| Formula | System | Method | Remark | Thermodynamic charge-state transition energy (+1/0) from the valence band top of Si$_{0.75}$Ge$_{0.25}$ [eV] | Thermodynamic charge-state transition energy (0/-1) from the valence band top of Si$_{0.75}$Ge$_{0.25}$ [eV] |
|---|---|---|---|---|---|
| SiO$_{2}$ on fully strained Si$_{0.75}$Ge$_{0.25}$(001) (a$_{∥}$ = a_Si) | Si dangling bond (backed by two Si and one Ge, a model of the Pb1 centre) with added S near the interface, 1.0 Å into the Si0.75Ge0.25 from interface 1 | HISS | one site in one model; a lower structure may be missing; the passivant also bonds to other atoms; its rebonding leaves an atom further out short of a bond; its depth differs with its charge; the same calculation in HSE06 missed its lab check | 0.11 | 1.10 |